Task: estimate the PBEsol on r2SCAN geometries result for O on N's site (4.4 Å into the electrode from the electrode's outer plane; nearest its centre are O at 0.0 Å, Ti at 2.1 Å and Ti at 2.1 Å) in a stack of monoclinic HfO2(010) between TiN(001) electrodes with 7.5 more O per nm² (remark: atoms' shifts narrowly missed their lab check; one small model of the interface).
Answer: average initial-state Ti 2p BE shift due to the defect for 2 atoms 2.1 Å from its center 0.10 eV, average initial-state Ti 2p BE shift due to the defect for 2 atoms 2.2 Å from its center 0.04 eV, initial-state Ti 2p binding energy shift due to the defect, for a single atom 2.4 Å from the defect centre -0.03 eV, initial-state Ti 2p binding energy shift due to the defect, for a single atom 2.5 Å from the defect centre -0.03 eV, mean initial-state N 1s core-level shift (CLS) in binding energy due to the defect for 2 atoms at 2.9 Å from its centre (lower in value of 2 inequivalent sets there) -0.10 eV and initial-state contribution to the defect-induced N 1s binding-energy shift ΔE_B, averaged over 4 atoms 2.9 Å from the defect center (algebraically higher of 2 distinct shifts at that distance) 0.02 eV